DFT results

With r2SCAN, we obtain for ordered Mg0.25Cd0.75O [Pmmm, No. 47] a me* (DOS) of 0.19 m0, an effective conduction band density of states (300 K) of 2.1e+18 cm^-3, an energy separation between the two lowest conduction bands of 3.93 eV, a hole effective mass mp* of 0.88 m0, a hole DOS effective mass of 2.0 m0 and an effective DOS Nv (T = 300 K) of 7.3e+19 cm^-3.

Calculations on AgUBr5 [C2/c, No. 15] with r²SCAN+rVV10 yield a me* (DOS) of 19 m0, an effective conduction band density of states (300 K) of 2.1e+21 cm^-3, a gap to the next-higher conduction band in the same spin channel of 0.00 eV, an energy offset to the CBM of the other spin channel of 0.78 eV, a hole effective mass mp* of 6.1 m0 and an in-plane hole effective mass m*h,∥ of 4.3 m0.

With r2SCAN, we obtain for CaCuMg30O32 [P4/mmm, No. 123] a me* (DOS) of 10 m0, an effective conduction band density of states (300 K) of 8.4e+20 cm^-3, a gap to the next-higher conduction band in the same spin channel of 2.88 eV, a hole effective mass mp* of 45 m0, a hole DOS effective mass of 8.2 m0 and an effective DOS Nv (T = 300 K) of 5.9e+20 cm^-3.

Calculations on Tl2ReF6 [P-3m1, No. 164] with r2SCAN yield a me* (DOS) of 16 m0, an effective conduction band density of states (300 K) of 1.7e+21 cm^-3, a gap to the next-higher conduction band in the same spin channel of 0.00 eV, a hole effective mass mp* of 27 m0, a hole DOS effective mass of 24 m0 and an effective DOS Nv (T = 300 K) of 2.9e+21 cm^-3.

With r²SCAN+rVV10, we obtain for C26H28Cl2CuN4O8 [P-1, No. 2] a me* (DOS) of 8.2 m0, an effective conduction band density of states (300 K) of 5.9e+20 cm^-3, a gap to the next-higher conduction band in the same spin channel of 1.46 eV, an energy offset to the CBM of the other spin channel of 1.53 eV, a hole effective mass mp* of 10 m0 and a hole DOS effective mass of 7.4 m0.

With r2SCAN, we obtain for Cu3TaS4 [Pmn21, No. 31] a me* (DOS) of 5.3 m0, an effective conduction band density of states (300 K) of 3e+20 cm^-3, an energy separation between the two lowest conduction bands of 0.00 eV, a hole effective mass mp* of 0.96 m0, a hole DOS effective mass of 0.93 m0 and an effective DOS Nv (T = 300 K) of 2.2e+19 cm^-3.

Calculations on Er3CuGeS7 [P63, No. 173] with r2SCAN yield a me* (DOS) of 1.1 m0, an effective conduction band density of states (300 K) of 2.8e+19 cm^-3, an energy separation between the two lowest conduction bands of 0.44 eV, a hole effective mass mp* of 1.2 m0, a hole DOS effective mass of 1.9 m0 and an effective DOS Nv (T = 300 K) of 6.6e+19 cm^-3.

Calculations on LaC6N9 [Cmcm, No. 63] with r2SCAN yield a me* (DOS) of 2.1 m0, an effective conduction band density of states (300 K) of 7.6e+19 cm^-3, an energy separation between the two lowest conduction bands of 0.05 eV, a hole effective mass mp* of 11 m0, a hole DOS effective mass of 12 m0 and an effective DOS Nv (T = 300 K) of 1.1e+21 cm^-3.